DFT results

Crystal, System, Functional, Remark, E_a (from the adsorbed state) [eV], E_TS (relative to separated reactants) [eV], Energy barrier for the reverse reaction [eV], Overall activation barrier ΔE‡ (largest uphill difference between any state and a subsequent one) [eV]
α-quartz SiO2(0001) with 9.7 geminal silanols per nm², "etch step (*O)2SiF2 + CF4(g) → (*O)SiF3 + *OCF3 (CF4 breaking the Si-O back bond), 1.44 nm² cell", r2SCAN+rVV10, this method missed its lab check on barriers; a lower path may exist, 4.18, 3.97, 2.32, 4.18